First-principles data

Ti5O (C2/c, no. 15)
functional: optB88-vdW
density of states within about 0.4 eV of the Fermi level: 0.917 states/eV per atom

CaMgCu (Pbcm, no. 57)
functional: hybrid DFT (HSE06)
density of states within about 0.4 eV of the Fermi level: 0.412 states/eV per atom

Cu5S4 (I-42m, no. 121), Va_Cu⁰ (site 2 of 3), 36-atom cell
functional: DFT (PBEsol)
density of states within about 0.4 eV of the Fermi level: 0.672 states/eV per atom

NbCuSn (Pnma, no. 62)
functional: HSEsol+SOC
density of states within about 0.4 eV of the Fermi level: 0.195 states/eV per atom

Nb7Rh (R-3m, no. 166)
functional: hybrid DFT (HSE06)
density of states within about 0.4 eV of the Fermi level: 0.710 states/eV per atom

Ti3Ge (I4/mmm, no. 139), Sn_Ge, 1 in 9
functional: DFT (PBEsol)
density of states within about 0.4 eV of the Fermi level: 1.152 states/eV per atom

NaTlSbCl6 (P312, no. 149), Tl_i⁰, 27-atom cell
functional: DFT (r2SCAN)
density of states within about 0.4 eV of the Fermi level: 0.005 states/eV per atom

RhGe4 (P3_121, no. 152), Al_Ge (site 1 of 3), 1 in 24
functional: r2SCAN+SOC
density of states within about 0.4 eV of the Fermi level: 0.237 states/eV per atom